Crystal  Space group  System  Theory  Remark  Gallium-69 contact hyperfine constant [MHz]  Dipolar hyperfine coupling T(⁶⁹Ga) (A∥ = A_iso + 2T) [MHz]
wurtzite GaN  P63mc  Li on Ga's site next to O on N's site, charge +1, spin 1, about C1 symmetry, nucleus: Ga with 4 N at 1.92 to 1.95 Å, 1.95 Å from the atom with the most spin  PBEsol on HSE06 geometries  the isotropic part lacks core polarization  -36.0  1.03